First-principles data

Q: What does r²SCAN give for tetragonal MnFeCo₂ in P4/nmm, No. 129?
A: The mass density is 8.06 g/cm3, the energy above the lowest-energy combination of other phases is 39 meV/atom, the cohesive energy is 4.52 eV per atom and the electronic density of states at the Fermi level N(EF) is 0.33 per eV per atom.

Task: estimate the r²SCAN result for rhombohedral Ac₃Th₅O₁₄ in R-3m, No. 166.
Answer: mass density 9.14 g/cm3, energy above the lowest-energy combination of other phases 59 meV/atom, cohesive energy 7.51 eV per atom and electronic density of states at the Fermi level N(EF) 0.03 per eV per atom

Q: What does r²SCAN+rVV10 give for orthorhombic RbAgThTeS₂ in Cmcm, No. 63 (non-spin-polarized)?
A: The mass density is 5.48 g/cm3 and the cohesive energy is 4.62 eV per atom.

Q: What does r²SCAN give for orthorhombic Mg₃B₂N₄ in Ccce, No. 68?
A: The mass density is 1.93 g/cm3, the energy above the lowest-energy combination of other phases is 44 meV/atom and the cohesive energy is 5.16 eV per atom.

Q: What does r²SCAN+U+rVV10 give for Ti3Ge7WTcF32 in Cm?
A: The mass density is 4.01 g/cm3 and the energy above the lowest-energy combination of other phases is 66 meV/atom.

Q: What does r²SCAN give for tetragonal K₂LaSb₃O₁₀ in I4₁/amd, No. 141?
A: The mass density is 5.59 g/cm3, the energy above the lowest-energy combination of other phases is 35 meV/atom and the cohesive energy is 4.65 eV per atom.

Task: estimate the r²SCAN result for hexagonal LaNb₃O₆ in P6₃22, No. 182.
Answer: mass density 6.25 g/cm3, energy above the lowest-energy combination of other phases -45 meV/atom and cohesive energy 7.01 eV per atom

Q: What does r²SCAN give for triclinic NiV₂O₆?
A: The mass density is 4.42 g/cm3, the energy above the lowest-energy combination of other phases is -4 meV/atom and the cohesive energy is 5.69 eV per atom.

Q: What does r²SCAN give for orthorhombic In₁₆Sn₁₆O₅₅Se in Cmm2, No. 35?
A: The mass density is 7.12 g/cm3 and the cohesive energy is 4.57 eV per atom.

Task: estimate the r²SCAN+rVV10 result for NaLi2TlP2O7 in C2221.
Answer: mass density 4.17 g/cm3, energy above the lowest-energy combination of other phases 24 meV/atom and cohesive energy 4.92 eV per atom

Q: What does r²SCAN give for monoclinic Zr₂CuAs in P2₁/m, No. 11?
A: The mass density is 7.39 g/cm3, the energy above the lowest-energy combination of other phases is 18 meV/atom, the cohesive energy is 5.35 eV per atom and the electronic density of states at the Fermi level N(EF) is 0.66 per eV per atom.

Q: What does r²SCAN give for Sc9Ti2Ta2C11 in P-1?
A: The mass density is 5.15 g/cm3, the energy above the lowest-energy combination of other phases is 54 meV/atom, the cohesive energy is 6.76 eV per atom and the electronic density of states at the Fermi level N(EF) is 0.16 per eV per atom.